With r2SCAN meta-GGA, we obtain for Ga2Al4P5As [Cm] (+3% biaxial strain in the (001) plane, other dimensions held) a mean nearest-neighbour (NN) spacing of 2.409 Å, a minimum first-shell distance around Ga of 2.390 Å and a longest Ga bond length in the first coordination shell of 2.475 Å.